Pb₃Li (Pm3̄m) by isotropic Eliashberg theory in PBEsol, with spin-orbit coupling → isotropic Eliashberg T_c with SOC 5.9 K